Simulation summary

At the PBEsol on HSE06 geometries level, O in an interstitial position complexed with the vacancy (O_i–v_Si) in silicon (charge +1, spin 1/2, about C2v symmetry, nucleus: Si with 4 Si at 2.35 Å, 3.86 Å from the atom with the most spin, mean of 2 alike) (remark: another electronic state than HSE06's; the isotropic part lacks core polarization) shows an isotropic part of the ²⁹Si hyperfine tensor of -1.82 MHz and a ²⁹Si anisotropic HFCC A_aniso (A∥ = A_iso + 2A_aniso) of 0.16 MHz.